First-principles data

With r2SCAN, from the Fermi surface, we obtain for Al4AuSr in #63 a mean plasma frequency of 4.77 eV.
Calculations on Al4NiNdGe2 in #166 with r2SCAN, from the Fermi surface yield a mean plasma frequency of 3.42 eV.
With r2SCAN, from the Fermi surface, we obtain for BiAu2Ag4 in #63 a mean plasma frequency of 5.79 eV.
With r2SCAN, from the Fermi surface, we obtain for Au4Nb in #139 a mean plasma frequency of 6.13 eV.